Calculations on Tl₂CeAg₂S₄ (C2/m) with r2SCAN with spin–orbit coupling yield a spin splitting of the valence band of 0.00 meV, a spin-splitting coefficient αVB of 0.00 eV Å, a spin splitting of the conduction band of 0.00 meV and a k-linear conduction-band spin-splitting coefficient of 0.00 eV Å.
With DFT-r2SCAN, we obtain for Sc₂Mn₅AlB₂ (P4/mbm) a plasma frequency of 3.02 eV, a vF,rms of 2.92 ×10⁵ m/s, a bulk resistivity × electron mean free path of 18.8 ×10⁻¹⁶ Ω m², a minimum plasma energy ħω_p of 2.30 eV, a ħω_p (max) of 4.11 eV and an electrical resistivity times electron mean free path (ρ·λ) for transport along the best axis of 10.7 ×10⁻¹⁶ Ω m².
With r2SCAN+rVV10, we obtain for C₉H₁₂ClCuN₅O₆ (P-1) an average Bader volume per Cu atom of 9.6 Å³, an average Bader volume per C atom of 10.0 Å³, an average Bader volume per O atom of 16.2 Å³, an average Bader volume per N atom of 11.0 Å³, an average Bader volume per H atom of 4.2 Å³ and an average Bader volume per Cl atom of 29.8 Å³.
With DFT-r2SCAN, we obtain for Y2NiPtSi4 (Amm2) a n(Si 3p) per atom summed over filled states of 2.9 and a mean energy of the filled silicon 3p states measured from the Fermi level of -3.97 eV.